Experimentally, La (Fm-3m) has a band gap of 0 eV (fcc, a metal, no gap).
Q: What does r²SCAN give for fcc La (space group No. 225)?
A: The calculated band gap is 0.00 eV.

Q: What does r²SCAN give for Nb15TcC16 (space group Im-3m)?
A: The formation enthalpy is -0.56 eV per atom.

Task: estimate the GW (G0W0 from r2SCAN) result for Li2Mg2Hf3N6 (space group R-3m) (start: r²SCAN).
Answer: calculated band gap 2.65 eV

Q: What does r2SCAN+rVV10 give for Zn2InGaAl2Sn2N8 (space group Pc)?
A: The energy above the convex hull of competing phases is 14 meV atom⁻¹ and the cohesive energy (E<sub>coh</sub>) is 4.45 eV per atom.

Task: estimate the r²SCAN result for Ca4Pd4GeSb (space group C2/m).
Answer: average volume per atom 21.9 Å³/atom

Task: estimate the r²SCAN result for Nb<sub>4</sub>RuRh<sub>3</sub>Ge<sub>4</sub> (space group No. 215).
Answer: mean energy for a set of vacant lattice sites 2.27 eV

Task: estimate the r²SCAN result for Zr<sub>9</sub>Ga<sub>2</sub>C<sub>6</sub> (space group No. 12).
Answer: average volume per atom 16.3 Å³/atom

Q: What does HSE give for Ag<sub>3</sub>NbTe<sub>4</sub> (space group No. 215)?
A: The calculated E<sub>g</sub> (direct) is 2.02 eV.

Q: What does r2SCAN+rVV10 give for Rb2Sc6Te9 (space group P-62m)?
A: The magnetization M is 0.00 Bohr magnetons per atom.

Q: What does GW (G0W0 from r2SCAN) give for Hf<sub>2</sub>GeSeS<sub>4</sub> (space group No. 160) (start: r²SCAN)?
A: The calculated band gap is 1.50 eV.

Task: estimate the HSE result for Sr<sub>9</sub>Lu<sub>3</sub>ScGa<sub>2</sub>O<sub>18</sub> (space group No. 165).
Answer: calculated band gap 5.03 eV

Q: What does HSE give for AlP (space group Pm-3n)?
A: The average volume per atom is 25.4 Å³/atom.

Q: What does r2SCAN, from the elastic constants give for Sr<sub>15</sub>LaAcHf<sub>15</sub>O<sub>48</sub> (space group No. 1)?
A: The polycrystalline longitudinal sound velocity is 6.06 km/s, the polycrystalline shear wave velocity v<sub>s</sub> is 3.42 km/s and the Debye temperature θ<sub>D</sub> calculated from elastic constants is 471 K.

Q: What does HSE give for Heusler Ru<sub>2</sub>TaGa?
A: The calculated E<sub>g</sub> (direct) is 0.76 eV and the calculated electronic band gap E<sub>g</sub> with SOC included is 0.25 eV.

Task: estimate the r²SCAN result for In<sub>2</sub>Ge<sub>2</sub>S<sub>5</sub>(401) surface (space group No. 33).
Answer: E<sub>surf</sub> 0.37 J/m²

Q: What does r2SCAN+rVV10 give for ThZr<sub>2</sub>(30-31) surface (space group No. 191) (remark: perhaps lowered by a distortion)?
A: The E<sub>surf</sub> is 1.72 J/m².

Task: estimate the r²SCAN result for ordered W<sub>0.375</sub>Mo<sub>0.625</sub> (space group No. 25).
Answer: average volume per atom 15.7 Å³/atom

Task: estimate the r2SCAN+rVV10 result for Mg<sub>30</sub>SiTe<sub>32</sub>(010) surface (space group No. 8).
Answer: E<sub>surf</sub> 0.47 J/m²

Task: estimate the r2SCAN+rVV10 result for SrPb<sub>2</sub>S<sub>3</sub>(130) surface (space group No. 71).
Answer: E<sub>surf</sub> 0.44 J/m²

Q: What does r2SCAN+U give for Ba<sub>16</sub>LaCu<sub>7</sub>TaTe<sub>7</sub>O<sub>48</sub> (space group No. 65)?
A: The average volume per atom is 14.0 Å³/atom.

Task: estimate the HSE result for Nd<sub>2</sub>Ge<sub>3</sub>O<sub>9</sub> (space group No. 2) (carriers: electrons) (remark: without spin-orbit coupling).
Answer: HSE06 electron effective mass along the lightest direction 0.39 m_e, largest principal electron effective mass (HSE06) 0.53 m_e, assured electron density-of-states effective mass (HSE06) 0.42 m_e, electron Fermi-surface complexity factor calculated with the HSE06 hybrid functional 1, assured electron Fermi-surface complexity factor N<sub>v</sub>*K* at the HSE06 level 1 and minimum vertical separation between the two lowest conduction bands near the CBM (HSE06) 1.51 eV

Q: What does r²SCAN give for CaNd<sub>3</sub>Ru<sub>4</sub>O<sub>12</sub>(10-1) surface (space group No. 6)?
A: The E<sub>surf</sub> is 1.65 J/m².

Q: What does r²SCAN give for Zn<sub>23</sub>Be<sub>2</sub>S<sub>24</sub> (space group No. 8)?
A: The average volume per atom is 19.1 Å³/atom.

Q: What does r2SCAN+rVV10 give for BSe (space group Cmc21)?
A: The bulk elastic modulus is 46 GPa.